Simulation summary

CsRbAu4P2 (cesium rubidium gold phosphide) (#119) / r2SCAN+rVV10 / splitting of the top two valence bands: 0.00 eV
Rb2LiBaBr5 (Cmc21) / r2SCAN+rVV10 / splitting of the top two valence bands: 0.00 eV
TiRuF6 (titanium ruthenium fluoride) (#148) / r2SCAN+U / splitting of the top two valence bands: 0.00 eV
HgPdP2O7 (#15) / r²SCAN / splitting of the top two valence bands: 0.00 eV
CsPH2 (Imm2) / r2SCAN+rVV10 / splitting of the top two valence bands: 2.54 eV
C14H16CdN2O6S (C2/c) / r2SCAN+rVV10 / splitting of the top two valence bands: 0.11 eV
CsCdHfF7 (cesium cadmium hafnium fluoride) (#63) / r²SCAN / splitting of the top two valence bands: 0.00 eV
SrEr2S4 (strontium erbium sulfide) (#62) / r²SCAN / splitting of the top two valence bands: 0.06 eV
As2S3 (C2/m) / r2SCAN+rVV10 / splitting of the top two valence bands: 0.17 eV
NaAu3ZrSe4 (P-43m) / r2SCAN+rVV10 / splitting of the top two valence bands: 0.00 eV
C12H15N3O7S (P21) / r2SCAN+rVV10 / splitting of the top two valence bands: 0.00 eV
LaCdSbO (#129) / r²SCAN / splitting of the top two valence bands: 0.00 eV
FrTa(AsO4)2 (#12) / r²SCAN / splitting of the top two valence bands: 0.00 eV
CsAuCl2 (P63/mmc) / r2SCAN+rVV10 / splitting of the top two valence bands: 0.00 eV
Ca3AlP3 (calcium aluminum phosphide) (#64) / r²SCAN / splitting of the top two valence bands: 0.00 eV
BaAg2ZnF6 (P21/c) / r²SCAN / splitting of the top two valence bands: 0.00 eV